First-principles data

Q: What does LDA give for a sheet of PbAs₂Se₂Te₂ (R3̄m) (2-layer)?
A: The hole mass (harmonic mean over directions) is 0.388 m_e.

Q: What does PBE give for alpha-silicon nitride?
A: The lattice constant a is 7.814 Å and the lattice constant c is 5.664 Å.
Experimentally, Si3N4 (P31c) has a = 7.75, c = 5.62 Å (α).

Task: estimate the SevenNet-0 (machine-learned potential) result for Cu2Ga2SeS3 (I4/mmm).
Answer: formation energy -0.2 eV per atom

Q: What does r2SCAN give for MnPdGe (101̄0) (P6̄2m) (film 4.1 angstroms in thickness)?
A: The magnetic moment is 1.4 μB per atom.